First-principles data

DFT (r2SCAN) run on RuWVTa (space group No. 216) finished: nearest neighbours (Ta–W) = 2.70 Å, nearest neighbours (V–Ru) = 2.70 Å
r2SCAN+rVV10 run on C14H14BrFO (space group P1) finished: mean electron mass = 8.00 electron masses
r2SCAN+rVV10 shifted to the HSE06 gap run on MgBa2Sb2 (space group No. 72) finished: theoretical onset above band gap = 0.08 eV, onset of direct absorption at 10 per μm = 2.00 eV, direct absorption at 589 nm = 11 per μm, efficiency of an ideal solar cell 0.5 μm thick by direct absorption = 30.0 %
DFT (r2SCAN) run on Mg3AgAl3Ge2 (space group P-62m) finished: reflectance (450 nm) = 65 %, reflectance (550 nm) = 57 %, reflectance (633 nm) = 63 %, reflectance (650 nm) = 64 %
r2SCAN+rVV10 shifted to the HSE06 gap run on InRb3I4 (space group No. 65) finished: refractive index at 589 nm (along a) = 1.95, refractive index at 589 nm (along b) = 1.96, refractive index at 589 nm (along c) = 1.96
r2SCAN shifted to the HSE06 gap run on LaLiO2 (space group No. 14) finished: onset of direct absorption at 1 per μm = 5.55 eV, theoretical onset above band gap = 0.36 eV, onset of direct absorption at 10 per μm = 5.93 eV, direct absorption at 589 nm = 0.00 per μm, efficiency of an ideal solar cell 0.5 μm thick by direct absorption = 0.0 %
r2SCAN+U shifted to the HSE06 gap run on Mn2C3O9 (space group No. 2) finished: refractive index at long wavelengths = 1.79, electronic permittivity = 3.20, refractive index at 589 nm = 1.94, birefringence at long wavelengths = 0.311, birefringence at 589 nm = 0.490, onset of direct absorption at 1 per μm = 2.61 eV
r2SCAN+U run on MnLaTeO6 (space group No. 15) finished: mean Bader basin volume (La) = 19.3 Å³, mean Bader basin volume (Mn) = 7.9 Å³, mean Bader basin volume (Te) = 8.5 Å³, mean Bader basin volume (O) = 14.5 Å³
DFT (r2SCAN) run on Pb2K2Ge2O7 (space group No. 147) finished: bulk over shear modulus = 1.83, longitudinal sound speed = 3.74 km/s, transverse sound speed = 2.10 km/s, mean sound speed = 2.34 km/s, Debye temperature = 267 K, minimum lattice thermal conductivity = 0.65 W/(m K)
r2SCAN+U run on RuCrCoO6 (space group No. 102) finished: energy of formation = -1.45 eV per atom
r2SCAN+U run on MoPuPaO6 (space group No. 163) finished: net moment = 0.78 μB per atom
DFT (r2SCAN) run on K3Li(SeO4)2 (space group P-3m1) finished: electron mass (in the ab plane) = 0.61 m_e, electron mass (along c) = 0.71 m_e